{"compound": "Ba3Au2Ga2", "space_group": "Immm, no. 71", "method": "DFT-r2SCAN", "ε1 at 633 nm": -7.3, "optical dielectric constant (imaginary part, 633 nm)": 12}
{"compound": "Sc2Mg8Ag", "space_group": "P4/mmm", "method": "DFT-r2SCAN", "ε1 at 633 nm": -5.8, "optical dielectric constant (imaginary part, 633 nm)": 16}
{"compound": "LiMgPtAl", "space_group": "F-43m, no. 216", "method": "DFT-r2SCAN", "ε1 at 633 nm": -13, "optical dielectric constant (imaginary part, 633 nm)": 3.4}
{"compound": "hexagonal pentaniobium trisilicide", "method": "DFT-r2SCAN", "ε1 at 633 nm": 4.5, "optical dielectric constant (imaginary part, 633 nm)": 28}
{"compound": "Y3NiIn5", "space_group": "P-62m", "method": "DFT-r2SCAN", "ε1 at 633 nm": 1.5, "optical dielectric constant (imaginary part, 633 nm)": 18}
{"compound": "Sc3PdSe", "space_group": "Cmcm, no. 63", "method": "DFT-r2SCAN", "ε1 at 633 nm": -1.2, "optical dielectric constant (imaginary part, 633 nm)": 8.9}
{"compound": "Au5InSi", "space_group": "P4/mmm, no. 123", "method": "DFT-r2SCAN", "ε1 at 633 nm": -16, "optical dielectric constant (imaginary part, 633 nm)": 14}
{"compound": "YZrRu2", "space_group": "P4/mmm, no. 123", "method": "DFT-r2SCAN", "ε1 at 633 nm": 0.63, "optical dielectric constant (imaginary part, 633 nm)": 20}
{"compound": "MgRuZn2", "space_group": "P4/mmm, no. 123", "method": "DFT-r2SCAN", "ε1 at 633 nm": 1.4, "optical dielectric constant (imaginary part, 633 nm)": 11}
{"compound": "Y6Ge2PS3", "space_group": "C2/m", "method": "DFT-r2SCAN", "ε1 at 633 nm": 4.8, "optical dielectric constant (imaginary part, 633 nm)": 9.0}
{"compound": "SrPdGe2", "space_group": "R-3m, no. 166", "method": "DFT-r2SCAN", "ε1 at 633 nm": -1.1, "optical dielectric constant (imaginary part, 633 nm)": 15}
{"compound": "Ca2Pt2ZnIn3", "space_group": "Cm, no. 8", "method": "DFT-r2SCAN", "ε1 at 633 nm": -4.6, "optical dielectric constant (imaginary part, 633 nm)": 14}
{"compound": "ScPd12In3", "space_group": "P4/mmm, no. 123", "method": "DFT-r2SCAN", "ε1 at 633 nm": -0.94, "optical dielectric constant (imaginary part, 633 nm)": 32}
{"compound": "Sc2Au", "space_group": "Pnma", "method": "DFT-r2SCAN", "ε1 at 633 nm": -1.4, "optical dielectric constant (imaginary part, 633 nm)": 17}
{"compound": "YPdGe2", "space_group": "Immm, no. 71", "method": "DFT-r2SCAN", "ε1 at 633 nm": 0.97, "optical dielectric constant (imaginary part, 633 nm)": 20}
{"compound": "Y2Ni4Al5", "space_group": "Fmmm", "method": "DFT-r2SCAN", "ε1 at 633 nm": 0.57, "optical dielectric constant (imaginary part, 633 nm)": 17}
{"compound": "Y8C3O2", "space_group": "C2/m", "method": "DFT-r2SCAN", "ε1 at 633 nm": 4.3, "optical dielectric constant (imaginary part, 633 nm)": 10}
{"compound": "Cu6Au2Ga", "space_group": "C2/m, no. 12", "method": "DFT-r2SCAN", "ε1 at 633 nm": -14, "optical dielectric constant (imaginary part, 633 nm)": 13}
{"compound": "RhSb2O6", "space_group": "P4_2/mnm, no. 136", "method": "DFT-r2SCAN", "ε1 at 633 nm": 2.6, "optical dielectric constant (imaginary part, 633 nm)": 3.1}
{"compound": "Zr2InSb2", "space_group": "P4/mbm", "method": "DFT-r2SCAN", "ε1 at 633 nm": 8.1, "optical dielectric constant (imaginary part, 633 nm)": 21}
{"compound": "Hg4CdSe5", "space_group": "I-4m2, no. 119", "method": "r²SCAN+rVV10", "ε1 at 633 nm": 9.7, "optical dielectric constant (imaginary part, 633 nm)": 4.5}
{"compound": "Sc8P3Te3S", "space_group": "R-3m, no. 166", "method": "DFT-r2SCAN", "ε1 at 633 nm": 5.0, "optical dielectric constant (imaginary part, 633 nm)": 8.8}
{"compound": "Nb2Si", "space_group": "P-62m, no. 189", "method": "DFT-r2SCAN", "ε1 at 633 nm": 8.6, "optical dielectric constant (imaginary part, 633 nm)": 31}
{"compound": "Pd4Si", "space_group": "P4/nbm", "method": "DFT-r2SCAN", "ε1 at 633 nm": -8.0, "optical dielectric constant (imaginary part, 633 nm)": 15}